Calculated properties

At the DFT-HSE06 level, CuZnS₂O₈ (C2/m) (+0.75% (001) biaxial strain) shows a maximum local spin moment of 0.819 μ_B, a ΔE vs. the undeformed cell of 0.687 meV per atom and a ⟨σ_∥⟩ (tension positive) of 1.278 GPa.

According to DFT-HSE06, Na₂ScCrO₄ (P2/m) has a maximum local spin moment of 2.881 μ_B.